Calculated properties

DFT-PBE run on LaPb3 in Pm-3m, No. 221, cell parameters taken from LaSn3 (remark: doubtful: the k-mesh, or the interpolation on it, may be too coarse) finished: density of states within about 0.2 eV of the Fermi level = 0.654 states/eV per atom, mean Fermi velocity = 5.359 10⁵ m/s
DFT (LDA) run on Pt2PdNiSi4 in Pm, at 4 GPa finished: density of states within about 0.2 eV of the Fermi level = 0.271 states/eV per atom
DFT (LDA) run on TiNbAl6 in C2/m, No. 12 finished: density of states within about 0.2 eV of the Fermi level = 0.325 states/eV per atom
DFT-PBEsol run on tetragonal CsO2 in I4/mmm, at 2 GPa finished: density of states within about 0.2 eV of the Fermi level = 2.081 states/eV per atom, mean Fermi velocity = 1.114 10⁵ m/s
DFT-PBE run on La2AuZn in P4/mmm, No. 123, +1.6% biaxial strain parallel to (001) finished: density of states within about 0.2 eV of the Fermi level = 0.965 states/eV per atom, mean in-plane stress, positive in tension = 1.239 GPa
DFT (r2SCAN) run on HfZr4N5 in R-3m, No. 166, under uniaxial strain of +3% in the [0001] direction finished: density of states within about 0.2 eV of the Fermi level = 0.329 states/eV per atom
r2SCAN+rVV10 run on 1T-TaSe2, (0001) in-plane biaxial strain of -2.25%, no out-of-plane cell relaxation finished: density of states within about 0.2 eV of the Fermi level = 0.454 states/eV per atom, mean Fermi velocity = 5.903 10⁵ m/s, energy relative to the unstrained cell = 13.35 meV/atom, mean in-plane stress, positive in tension = -4.290 GPa
DFT (LDA) run on C11b NbSi2 in I4/mmm, No. 139, -0.5% biaxial strain parallel to (001) finished: density of states within about 0.2 eV of the Fermi level = 0.317 states/eV per atom, mean Fermi velocity = 6.631 10⁵ m/s, energy relative to the unstrained cell = 0.984 meV/atom, mean in-plane stress, positive in tension = -1.905 GPa
revPBE run on MnIrNiIn in F-43m finished: density of states within about 0.2 eV of the Fermi level = 0.604 states/eV per atom, mean Fermi velocity = 3.990 10⁵ m/s, spin polarisation near the Fermi level = -25.29 %, largest spin moment on one atom = 3.588 μB
PBE+D3(BJ) run on W2ZrS6 in P3m1, No. 156, -1.5% biaxial strain parallel to (0001) (remark: doubtful) finished: density of states within about 0.2 eV of the Fermi level = 0.132 states/eV per atom
DFT-PBE run on ZrSnTe4, 2D sheet, strained +0.8% along both in-plane axes finished: density of states within about 0.2 eV of the Fermi level = 0.351 states/eV per atom, energy relative to the unstrained cell = 1.056 meV/atom, mean in-plane stress, positive in tension = 0.413 N/m
DFT-PBEsol run on Pt3In3Ga2 in Pmm2 finished: density of states within about 0.2 eV of the Fermi level = 0.335 states/eV per atom